Simulation summary

| Formula | Case | Theory | Remark | Result |
|---|---|---|---|---|
| reaction SiH(SiH3)2-SiH3 + F⁻ (Si-Si cleavage, aqueous, Si cluster model) | 4 extra explicit H2O, [etchant] = 1 M, associative pathway | DLPNO-CCSD(T)/CBS//B3LYP-D4 plus ωB97M-V/SMD solvation | this method missed its lab check | G_rel of the reactant complex (RC) at 25 °C, with the infinitely separated reactants set to zero 30.8 kJ/mol; relative Gibbs energy of TS1 (Si-F formation, 25 °C, separated reactants taken as zero) 69.9 kJ/mol; ΔG(INT1, adduct) at 25 °C relative to separated reactants 63.0 kJ/mol; G(INT2) − G(separated reactants) at 25 °C (bond broken, new group on the center) 114.2 kJ/mol; ΔG(INT3) vs. separated reactants (bond broken, new group on the center, 25 °C) 121.0 kJ/mol; free energy of the H-transfer transition state TS4 relative to the isolated reactants at 25 °C 124.1 kJ/mol |
| oxidation of the Si–Ge bond in SiGe (modeled by the cluster SiH3-GeH3) by H2O2 combined with HCl in aqueous solution | concerted oxidation pathway, 3 extra explicit waters, 1 mol L⁻¹ pre-associated etchant | ωB97M-V/SMD//B3LYP-D4 | this method missed its lab check | G_rel of the reactant complex (RC) at 25 °C, with the infinitely separated reactants set to zero 29.9 kJ/mol; TS free energy vs. isolated reactants (Si-O and Ge-O made, Si-Ge and O-O broken, with 2 H transfers) at 25 °C 131.1 kJ/mol; G_rel of the product complex (25 °C, reference: infinitely separated reactants) -412.2 kJ/mol |
| the aqueous cleavage of the B-N bond of B(NH2)2-NHB(NH2)2 (a cluster model of boron nitride) by F⁻ | 3 further explicit waters, etchant at 1 mol/L, associative path | LC-ωPBE-D3(BJ)/SMD//B3LYP-D4 | this method missed its lab check | G_rel of the reactant complex (RC) at 25 °C, with the infinitely separated reactants set to zero 37.3 kJ/mol; relative Gibbs energy of TS1 (B-F formation, 25 °C, separated reactants taken as zero) 105.8 kJ/mol; ΔG(INT1, adduct) at 25 °C relative to separated reactants 86.4 kJ/mol; Gibbs free energy change from the isolated reactants to the second transition state (hydrogen transfer) at 25 °C 102.2 kJ/mol; Gibbs free energy of the second intermediate (adduct) relative to the separated reactants at 25 °C 103.8 kJ/mol; Gibbs free energy of TS3 (B-N bond cleavage) relative to the separated reactants at 25 °C 127.2 kJ/mol |
| the aqueous cleavage of the Si-Si bond of Si(OH)3-SiH(SiH3)2 (a cluster model of silicon) by OH⁻ | 3 further explicit waters, etchant at 1 mol/L, associative path | ωB97M-V/C-PCM//B3LYP-D4 | this method missed its lab check | G_rel of the reactant complex (RC) at 25 °C, with the infinitely separated reactants set to zero -18.6 kJ/mol; Gibbs energy of activation for TS1 measured from the separated reactants (Si-O formation and H transfer, 25 °C) 30.8 kJ/mol; ΔG(INT1, adduct) at 25 °C relative to separated reactants 6.5 kJ/mol; G(INT2) − G(separated reactants) at 25 °C (bond broken, new group on the center) -53.5 kJ/mol; ΔG(TS3, H transfer) vs. separated reactants at 25 °C -35.2 kJ/mol; G_rel of the product complex (25 °C, reference: infinitely separated reactants) -105.0 kJ/mol |
| H2F3⁻ attack on Si(OH)F2-OH in aqueous solution with Si–O bond cleavage | 3 extra explicit H2O, [etchant] = 1 M, associative pathway | r2SCAN-D4/SMD//B3LYP-D4 | this method missed its lab check | G_rel of the reactant complex (RC) at 25 °C, with the infinitely separated reactants set to zero -4.2 kJ/mol; Gibbs energy of activation for TS1 measured from the separated reactants (Si-F formation and H transfer, 25 °C) 15.3 kJ/mol; ΔG(INT1, adduct) at 25 °C relative to separated reactants -17.1 kJ/mol; Gibbs free energy change from the isolated reactants to the second transition state (hydrogen transfer) at 25 °C 0.6 kJ/mol; Gibbs free energy of the second intermediate (adduct) relative to the separated reactants at 25 °C -7.2 kJ/mol; Gibbs free energy of TS3 (Si-O bond cleavage) relative to the separated reactants at 25 °C 13.9 kJ/mol |
| cleavage of the Si–N bond of the silicon nitride cluster model Si(OH)3-NHSiH3 by H3PO4 in aqueous solution | no added explicit waters, c(etchant) = 1 mol dm⁻³, via an associative pathway | PBE0-D3(BJ)/SMD//B3LYP-D4 | this method missed its lab check | G_rel of the reactant complex (RC) at 25 °C, with the infinitely separated reactants set to zero 9.2 kJ/mol; relative Gibbs energy of TS1 (Si-O formation, 25 °C, separated reactants taken as zero) 26.3 kJ/mol; ΔG of the adduct intermediate with respect to the separate reactants at 25 °C -5.9 kJ/mol; G(TS2) − G(separated reactants) for the Si–N bond-breaking step at 25 °C 6.4 kJ/mol; G_rel of the product complex (25 °C, reference: infinitely separated reactants) -50.7 kJ/mol |
| Si–C bond cleavage by HF in the low-k organosilicate cluster model Si(CH3)(OH)2-CH3 in aqueous solution | dissociative reaction path, 1 M etchant, 3 added explicit waters | r2SCAN-D4/SMD//B3LYP-D4 | this method missed its lab check | G_rel of the reactant complex (RC) at 25 °C, with the infinitely separated reactants set to zero 13.7 kJ/mol; Gibbs energy of the first transition state relative to the separated reactants (Si-C breaks and 3 H transfers, 25 °C) 145.9 kJ/mol; intermediate-state free energy ΔG measured from the separate reactants at 25 °C (bond ruptured, nothing bound in its place) 103.6 kJ/mol; G_rel of the product complex (25 °C, reference: infinitely separated reactants) -102.3 kJ/mol |
| cleavage of the Al–N bond by aqueous HF2⁻ in the AlF2(H2O)-NHAl(OH)2(H2O) cluster model of AlN | 3 additional explicit water molecules, 1 M etchant, pathway in which the metal first binds the incoming group | ωB97M-V/SMD//B3LYP-D4 | this method missed its lab check; includes the metal's uptake of water; the metal may hold too few waters; forms with a further bridge, which can be much lower, were left out | G_rel of the reactant complex (RC) at 25 °C, with the infinitely separated reactants set to zero -11.2 kJ/mol; relative Gibbs energy of TS1 (Al-F formation, 25 °C, separated reactants taken as zero) 3.7 kJ/mol; free energy of intermediate 1 (bond not yet cleaved, new ligand other than water bound to the metal) at 25 °C with respect to the separated reactants -35.7 kJ/mol; ΔG of TS2 vs. separated reactants (Al–F formation, 25 °C) -17.0 kJ/mol; ΔG(IM2) relative to isolated reactants (bond unbroken, new metal-bound group other than H₂O, T = 25 °C) -57.3 kJ/mol; Gibbs free energy of TS3 (Al-N bond cleavage) relative to the separated reactants at 25 °C -21.9 kJ/mol |
| Si-Si bond oxidation in an aqueous medium with ClO⁻ as the oxidant (silicon represented by a Si(SiH3)3-SiH3 cluster) | stepwise oxidative pathway, 1 M etchant, 3 added explicit waters | ωB97M-V/SMD//B3LYP-D4 | this method missed its lab check | G_rel of the reactant complex (RC) at 25 °C, with the infinitely separated reactants set to zero 39.4 kJ/mol; ΔG(INT) vs. separated reactants (bond intact, 25 °C) 40.9 kJ/mol; Gibbs energy of the second transition state relative to the separated reactants (Si-O forms, Si-Si breaks and O-Cl breaks, 25 °C) 53.7 kJ/mol; G_rel of the product complex (25 °C, reference: infinitely separated reactants) -436.2 kJ/mol |
| Sc–O bond cleavage by HCl in the scandium silicate cluster model Sc(OH)2(H2O)-OSi(OH)3 in aqueous solution | reactants plus 3 explicit H2O, preformed etchant complex conc. 1 M, incoming group attaches to the metal first | LC-ωPBE-D3(BJ)/SMD//B3LYP-D4 | this method missed its lab check; includes the metal's uptake of water; the metal may hold too few waters; forms with a further bridge, which can be much lower, were left out | G_rel of the reactant complex (RC) at 25 °C, with the infinitely separated reactants set to zero -94.8 kJ/mol; relative Gibbs energy of TS1 (Sc-Cl formation, 25 °C, separated reactants taken as zero) -68.5 kJ/mol; free energy of intermediate 1 (bond not yet cleaved, new ligand other than water bound to the metal) at 25 °C with respect to the separated reactants -86.7 kJ/mol; ΔG(TS2, 2 H transfers) vs. separated reactants at 25 °C -55.7 kJ/mol; ΔG(IM2) relative to isolated reactants (bond unbroken, new metal-bound group other than H₂O, T = 25 °C) -66.5 kJ/mol; Gibbs free energy of TS3 (Sc-O bond cleavage) relative to the separated reactants at 25 °C -41.3 kJ/mol |
| the aqueous cleavage of the Zr-O bond of ZrF3-OZr(OH)3 (a cluster model of ZrO2) by H2O2 (keeping its O-O bond) | 3 further explicit waters, etchant at 1 mol/L, a path on which the metal first binds the new group | ωB97M-V/C-PCM//B3LYP-D4 | this method missed its lab check; includes the metal's uptake of water; the metal may hold too few waters; forms with a further bridge, which can be much lower, were left out | G_rel of the reactant complex (RC) at 25 °C, with the infinitely separated reactants set to zero -123.1 kJ/mol; relative Gibbs energy of TS1 (Zr-O formation, 25 °C, separated reactants taken as zero) -91.9 kJ/mol; free energy of intermediate 1 (bond not yet cleaved, new ligand other than water bound to the metal) at 25 °C with respect to the separated reactants -144.1 kJ/mol; Gibbs free energy change from the isolated reactants to the second transition state (hydrogen transfer) at 25 °C -143.7 kJ/mol; ΔG(IM2) relative to isolated reactants (bond unbroken, new metal-bound group other than H₂O, T = 25 °C) -170.6 kJ/mol |
| the aqueous cleavage of the Ti-N bond of TiF3-NHTi(OH)3 (a cluster model of the oxidised surface of a nitride of Ti) by acid hydrolysis with H3O⁺ | 3 further explicit waters, etchant at 1 mol/L, hydrolysis | LC-ωPBE-D3(BJ)/SMD//B3LYP-D4 | this method missed its lab check; includes the metal's uptake of water; the metal may hold too few waters; forms with a further bridge, which can be much lower, were left out | G_rel of the reactant complex (RC) at 25 °C, with the infinitely separated reactants set to zero -84.9 kJ/mol; Gibbs energy of the transition state relative to the separated reactants (Ti-N breaking and H transfer, 25 °C) -38.3 kJ/mol; G_rel of the product complex (25 °C, reference: infinitely separated reactants) -137.8 kJ/mol |